Calculated properties

Crystal & Symmetry & Case & Functional & Remark & N(E) within ~0.2 eV of E$_{F}$ [states/eV per atom] \\
\hline
Y$_{3}$ScAl$_{4}$ & P4/mmm & (110) face, 7.4 Å thick film & DFT (PBEsol) & - & 1.045 \\
CaBSi & P$\bar{6}$m2 & (11$\bar{2}$0) face, 8.8 Å thick film & hybrid DFT (HSE06) & doubtful & 0.294 \\